LAK on r2SCAN geometries gives an O atom (bonded to 2 In, 1 Ga and 1 Zn; 3.39 Å from the defect) at an O vacancy holding one H (charge -1; as H on metal; the missing O was bonded to 1 In, 1 Ga and 1 Zn; nearest metals Zn at 1.6 Å, Ga at 2.1 Å, In at 2.7 Å, In at 3.6 Å and In at 3.7 Å) in amorphous InGaZnO4 of low density (5.24 g/cm³) (remark: such values missed their lab check; a learned potential made the glass; metals trap two of the electrons, and in HSE06 such forms are almost never as stable as charge +1; includes a lasting rearrangement of the glass) a ¹⁷O quadrupole coupling constant (C_Q) of 2.27 MHz.